First-principles data

compound	symmetry	case	functional	remark	result
K4MgCdSn2 intermetallic	P-6m2, #187	(11-20) surface plane, film 7.8 angstroms in thickness	r²SCAN+rVV10	-	electron affinity 2.60 eV
Hg6ZnCdTe8 (mercury zinc cadmium telluride)	P1, #1	-	DFT-r2SCAN	-	energy of mixing from Hg3ZnTe4 and Hg3CdTe4 in the Pc structure 0.505 meV/atom
MgSc5Ir4 intermetallic	P4/mmm, #123	(110) surface plane, film 4.4 angstroms in thickness	r²SCAN+D3(BJ)	-	work function 3.62 eV
1T-TiS2	P-3m1	sheet, 3 layers	DFT (LDA)	doubtful	work function 6.05 eV
Cu8In3Sn intermetallic	Cm, #8	neutral vacant In site (next to 12 Cu and 4 In), 36-atom simulation cell	SG4	-	density of states within about 0.4 eV of the Fermi level 0.301 states/eV per atom
Hf2SnS3Se3	P3m1, #156	Al at the Sn position, 1/4 substitution	HSE06+D3(BJ)	-	computed widest gap near the Fermi level 0.735 eV; computed gap between filled and empty levels 0.000 eV
ZrInTe (zirconium indium telluride)	I4/mmm, #139	(100) surface plane, film 4.0 angstroms in thickness	r²SCAN+SOC	-	computed band gap 0.00 eV
TiCo3 intermetallic	P63/mmc, #194	(10-10) surface plane, film 10.9 angstroms in thickness	DFT-PBEsol	-	surface energy 2.76 J/m2